Calculations on orthorhombic WNiB (#62) with r2SCAN yield a volume-normalized absorption cross section of a small nanosphere in water (400–700 nm) of 10 μm²/μm³ and a volume-normalized absorption cross section of a small nanosphere in water (700–1350 nm) of 3.7 μm²/μm³.
Calculations on trigonal NaAgCu2Se2 (#164) with HSE06 yield a calculated bandgap of 0.50 eV.
With r2SCAN, we obtain for monoclinic La5O4(TeO3)2Cl3 (#12) a V/N of 19.2 Å3/atom.
With r²SCAN+rVV10, we obtain for monoclinic NpO2Br (#11) an intralayer electron effective mass of 2.7 m₀, a conduction-band density-of-states effective mass of 5.1 m₀, a conduction-band effective DOS at 300 K of 2.9e+20 per cm³, an energy difference from the first conduction band to the next with the same spin of 0.03 eV, a hole eff. mass of 12 m₀ and a hole effective mass parallel to the layers of 14 m₀.
Calculations on Sr7Sn(BO3)6 (R-3) with r2SCAN yield a K/G of 1.72, a longitudinal sound velocity of 5.30 km/s, a S-wave velocity VS of 3.03 km/s, a mean sound velocity vm of 3.37 km/s, a θD of 427 K and an amorphous limit of the lattice thermal conductivity of 1.1 W/m·K.
With r²SCAN shifted to the HSE06 gap, we obtain for tetragonal Cs2RbIrO4 (#119) a n⊥c (λ = 589 nm) of 2.28 and a nc(589 nm) of 1.74.
Calculations on tetragonal Ba7SnBi2O2 (#139) with r²SCAN+rVV10 yield a shortest Ba–O distance of 2.68 Å, a shortest Ba–Bi distance of 3.55 Å and a shortest Ba–Sn distance of 3.79 Å.
With HSE06, we obtain for KMg3Pd(AsO4)3 (C2/c) a calculated bandgap of 3.22 eV.